[r2SCAN-D4//ωB97X-D3(BJ)] gas-phase reaction Si(CH3)3(N(CH3)2) + Si(OH)(CH3)(OSiH3)2 → Si(CH3)(OSiH3)2(OSi(CH3)3) + HN(CH3)2, second reactant: a molecular model of a silanol beside a methyl; surface modeled: a low-k organosilicate (remark: not checked against measurements): reaction enthalpy at 298 K = -77.7 kJ/mol
[ωB97M-V//PBE0-D3(BJ)] the gas-phase reaction CoCl2(tmeda) + H2O → CoCl(OH)(tmeda) + HCl, tmeda: tetramethylethylenediamine (remark: not checked against measurements): reaction enthalpy at 298 K = 100.1 kJ/mol, Gibbs energy of reaction at 298 K and 1 bar = 99 kJ/mol, Gibbs energy of reaction at 500 K and 1 bar = 97 kJ/mol, Gibbs energy of reaction at 700 K and 1 bar = 95 kJ/mol
[CCSD(T)//PBE0-D3(BJ)] gas-phase reaction tmeda → CH3N(CH3)CH2CH2 + N(CH3)2, tmeda: tetramethylethylenediamine (remark: not checked against measurements): reaction enthalpy at 298 K = 325.1 kJ/mol
[PBE0-D3(BJ)] gas-phase reaction Al(N(CH3)2)2(dmap) → AlH(N(CH3)2)(dmap) + CH3NCH2, dmap: 1-dimethylamino-2-propoxide (remark: not checked against measurements): reaction enthalpy at 298 K = 170.4 kJ/mol, reaction entropy at 298 K and 1 bar = 179 J/(mol K)
[PBE0-D3(BJ)] gas-phase reaction TaI5 → TaI4 + I (remark: not checked against measurements): reaction enthalpy at 298 K = 185.7 kJ/mol, reaction entropy at 298 K and 1 bar = 144 J/(mol K)
[ωB97M-V//ωB97X-D3(BJ)] gas-phase reaction Al(CH3CH(CH3)O)(CH3)2 + HOSiH2OSiH2OH → Al(OSiH2OSiH2OH)(CH3CH(CH3)O)(CH3) + CH4, second reactant: a molecular model of a pair of neighbouring silanols; surface modeled: silica (remark: not checked against measurements; the new group bends back onto the metal, which a surface may not allow): reaction enthalpy at 298 K = -232.6 kJ/mol, Gibbs energy of reaction at 100 °C and 1 bar = -197.0 kJ/mol, Gibbs energy of reaction at 200 °C and 1 bar = -187.7 kJ/mol, Gibbs energy of reaction at 300 °C and 1 bar = -178.4 kJ/mol, Gibbs energy of reaction at 400 °C and 1 bar = -169.0 kJ/mol
[r2SCAN-D4//PBE0-D3(BJ)] gas-phase reaction Al(C2H5)2F → Al(C2H5)(CH2)F + CH3 (remark: not checked against measurements): reaction enthalpy at 298 K = 311.1 kJ/mol
[ωB97M-V//PBE0-D3(BJ)] gas-phase reaction Si(nPr)Cl3 + NH3 → Si(nPr)Cl2(NH2) + HCl: reaction enthalpy at 298 K = 26.9 kJ/mol, Gibbs energy of reaction at 298 K and 1 bar = 26 kJ/mol, Gibbs energy of reaction at 500 K and 1 bar = 24 kJ/mol, Gibbs energy of reaction at 700 K and 1 bar = 22 kJ/mol
[PBE0-D3(BJ)] gas-phase reaction InCl3 + NH3 → InCl2(NH2) + HCl (remark: not checked against measurements): reaction enthalpy at 298 K = 89.0 kJ/mol, reaction entropy at 298 K and 1 bar = 12 J/(mol K)
[r2SCAN+rVV10//PBE0-D3(BJ)] gas-phase reaction Zn(C2H5)(hfac) → Zn(C2H5) + hfac, hfac: hexafluoroacetylacetonate (remark: not checked against measurements): reaction enthalpy at 298 K = 424.4 kJ/mol
[ωB97M(2)//PBE0-D3(BJ)] gas-phase reaction WO2(OiPr)2 → WO2(OH)(OiPr) + propene (remark: not checked against measurements): reaction enthalpy at 298 K = 79.5 kJ/mol
[r2SCAN-D4//PBE0-D3(BJ)] gas-phase reaction TaCl5 → TaCl4 + Cl: reaction enthalpy at 298 K = 364.2 kJ/mol